Compound, System, Functional, Remark, Result
"amorphous multicomponent oxide with In, Ga and Zn cations in a mole ratio of 5:1:6", "O atom (bonded to 2 In, 1 Ga and 1 Zn; 3.85 Å from the defect) at interstitial H (charge -1; as a hydroxyl; nearest metals Zn at 2.1 Å, In at 2.4 Å, Zn at 2.5 Å, Zn at 2.6 Å and Zn at 2.9 Å)", LAK on r²SCAN geometries, "such values missed their lab check; a learned potential made the glass; the structure isn't a minimum in HSE06; it may ionize in a larger cell; metals trap two of the electrons, and in HSE06 such forms are almost never as stable as charge +1; includes a lasting rearrangement of the glass", ¹⁷O quadrupolar coupling constant C_Q -2.60 MHz
"amorphous multicomponent oxide with In, Ga and Zn cations in a mole ratio of 10:1:1", "O atom (bonded to 4 In; 3.47 Å from the defect) at interstitial H (charge -1; as H on metal; nearest metals In at 1.9 Å, In at 2.0 Å, Ga at 2.8 Å, Ga at 3.0 Å and In at 3.1 Å)", r2SCAN, such values missed their lab check; a learned potential made the glass; usually not the lowest form at this charge, ¹⁷O quadrupolar coupling constant C_Q 2.29 MHz; electric-field-gradient (EFG) asymmetry η 0.71
amorphous InGaZnO4 of low density (5.53 g/cm³), "O atom (bonded to 3 In; to 3 In and 1 Zn without the defect; 2.61 Å from the defect) at an O vacancy (charge +2; the missing O was bonded to 2 In and 1 Ga; nearest metals In at 2.5 Å, Ga at 3.0 Å, In at 3.0 Å, Zn at 3.1 Å and In at 3.3 Å)", r2SCAN, such values missed their lab check; a learned potential made the glass, ¹⁷O quadrupolar coupling constant C_Q 6.52 MHz; electric-field-gradient (EFG) asymmetry η 0.30
"amorphous multicomponent oxide with In, Ga and Zn cations in a mole ratio of 2:1:1", "O atom (bonded to 1 Ga and 2 Zn; to 1 Ga and 3 Zn without the defect; 2.74 Å from the defect) at an O vacancy (charge 0; the missing O was bonded to 1 Ga and 2 Zn; nearest metals Ga at 1.6 Å, Zn at 1.6 Å, Zn at 2.8 Å, Zn at 3.0 Å and Zn at 3.3 Å)", r2SCAN, such values missed their lab check; a learned potential made the glass, ¹⁷O quadrupolar coupling constant C_Q 4.48 MHz; electric-field-gradient (EFG) asymmetry η 0.86